r²SCAN run on Sr2RuCoSi2 in P-4m2, neutral Si-on-Co antisite, 24-atom cell finished: DOS near E_F (about ±0.4 eV) = 0.608 states/eV per atom
GGA-PBEsol run on La5 P1 Se4 in I4/mmm, Vac_Se^× (site 1 of 2), 30-atom host supercell finished: DOS near E_F (about ±0.4 eV) = 0.591 states/eV per atom
rev-vdW-DF2 run on Ca2 Cu2 Sr1 in P4/mbm, Hf_Sr, on 1 of 6 sublattice sites finished: DOS near E_F (about ±0.4 eV) = 0.713 states/eV per atom
r²SCAN run on Al3 C3 Dy1 in P63/mmc finished: DOS near E_F (about ±0.4 eV) = 0.401 states/eV per atom, spin polarization around the Fermi energy = -91.90 %, largest on-site spin moment = 4.794 μB
HSE run on Sc3 Zr1 in C2/m, Lu_Sc (site 1 of 3), on 1 of 24 sublattice sites finished: DOS near E_F (about ±0.4 eV) = 1.210 states/eV per atom
r²SCAN run on titanium trialuminide in I4/mmm finished: DOS near E_F (about ±0.4 eV) = 0.351 states/eV per atom
HSE run on Co5 Ge3 in P63/mcm, Zn_Ge, on 1 of 12 sublattice sites (remark: doubtful: the run may have ended in a false, metastable or unconverged electronic or spin state) finished: DOS near E_F (about ±0.4 eV) = 0.149 states/eV per atom, spin polarization around the Fermi energy = 21.29 %, M_tot per cell = 27.68 μB, largest on-site spin moment = 1.753 μB
r²SCAN run on Hf4 Rh1 Ru1 in P4/mmm finished: DOS near E_F (about ±0.4 eV) = 0.820 states/eV per atom